Q: What does r²SCAN give for orthorhombic Co4Ni4Pd [Cmcm]?
A: The bulk modulus B_0 is 216 GPa.

Q: What does r2SCAN+U+rVV10 give for triclinic CuMn2WO6 [P1]?
A: The bulk modulus B_0 is 119 GPa.

Task: estimate the r²SCAN result for rhombohedral TaNi4CuZn3Ga [R3m].
Answer: bulk modulus B_0 173 GPa

Task: estimate the r²SCAN result for WBe2C2 [P63/mmc].
Answer: bulk modulus B_0 291 GPa